Computed values

## monoclinic Mn4SnO8 [C2/m], neutral vacant oxygen site (site 3 of 3), 26-atom cell, from the pure elements
DFT-HSE06 results
remark: not the ground state; doubtful: it includes the strain energy of another functional's geometry
energy of formation: 3.53 eV